Simulation summary

isolated neutral Mg–Hf diatomic system, lowest state found, positive when the dipole vector (− to +) points toward Hf by scalar-relativistic r2SCAN → μ(R = 1.2 Å) 1.84 D, μ(R = 1.3 Å) 1.86 D, μ(R = 1.4 Å) 1.18 D, μ(R = 1.5 Å) 1.47 D, μ(R = 1.6 Å) 1.41 D, μ(R = 1.8 Å) 1.38 D